Simulation summary

- P substitution for Si at the (011) TB in MnP-type NiSi, solute concentration at the boundary of 1 atom/0.66 nm²: DFT-r2SCAN (remark: not checked against measurements) E_seg at the most stable segregation site, relative to a substitutional site in bulk NiSi (negative if bound) -0.11 eV